{"compound": "ScTi2Ru3", "space_group": "P4/mmm, tetragonal", "method": "r2SCAN", "lattice parameter a [Å]": 3.096, "lattice parameter c [Å]": 9.402}
{"compound": "NaCl-type NpTe", "system": "(110) face, 4.3 Å thick", "method": "HSE06", "calculated E_g [eV]": 0.00}
{"compound": "Sr4GaBi", "space_group": "C2/c", "system": "(001) surface, 12.3 Å film", "method": "HSE06", "remark": "doubtful: it includes the strain energy of another functional's geometry", "E_surf [J/m2]": 0.45}
{"compound": "Ta6Co7", "space_group": "R-3m", "system": "(10-11) surface, 4.1 Å film", "method": "r2SCAN", "WF [eV]": 4.09}
{"compound": "Sc2FePt", "space_group": "Fm-3m, cubic", "system": "Fe-site Ni (NiFe), substitution level 1/8", "method": "PBEsol+DMFT", "largest persistent d-electron local moment in the paramagnet [μB]": 0.468, "maximum short-time (τ = 0) d-shell moment [μB]": 1.735}
{"compound": "Ca2Cu3ZnGa4", "space_group": "P-4m2", "system": "neutral Ga-on-Cu antisite (4-fold site), 30-atom cell", "method": "BEEF-vdW", "average DOS within approximately ±0.4 eV of the Fermi level [states/eV per atom]": 0.392}
{"compound": "Rb2PdO2", "space_group": "Cmc21", "system": "(010) surface, 22.3 Å film", "method": "SevenNet-0 (machine-learned potential)", "E_surf [J/m2]": 0.35}
{"compound": "Ba5Ge2Bi", "space_group": "Fmmm, orthorhombic", "method": "HSE06", "average DOS within approximately ±0.4 eV of the Fermi level [states/eV per atom]": 0.353}
{"compound": "La2Pt6Zn", "system": "(0001) film, about 12 Å thick (on the ordered crystal's own axes), with Pd for the outermost Pt", "method": "HSE06", "remark": "doubtful", "WF [eV]": 4.48}
{"compound": "alpha′-Ag3In", "space_group": "Pm-3m", "system": "Mg substituting for In, 1 in 8", "method": "r2SCAN", "average DOS within approximately ±0.4 eV of the Fermi level [states/eV per atom]": 0.287}
{"compound": "MoRh3Zn2", "space_group": "P4/mmm, tetragonal", "system": "(101) face, 8.2 Å thick", "method": "r2SCAN", "calculated E_g [eV]": 0.00}
{"compound": "stannite Cu2HgSnTe4", "system": "Te-site I (ITe), substitution level 1/16", "method": "SG4", "remark": "doubtful: it includes the strain energy of another functional's geometry", "substitution energy [eV]": 0.16}
{"compound": "Ti3Ir2Pd", "space_group": "P4/mmm", "method": "SCAN", "average DOS within approximately ±0.4 eV of the Fermi level [states/eV per atom]": 0.974}
{"compound": "ScAl5N6", "space_group": "P3m1, trigonal", "system": "Al-site Ge (GeAl) (site 1 of 5), substitution level 1/20", "method": "r2SCAN", "substitution energy [eV]": 4.18}
{"compound": "Sc4ZrRh5", "space_group": "P4/mmm", "system": "(110) surface, 4.5 Å film", "method": "r2SCAN", "WF [eV]": 3.80}
{"compound": "LaPt2Au2", "space_group": "Immm, orthorhombic", "method": "PBEsol", "bulk modulus [GPa]": 141}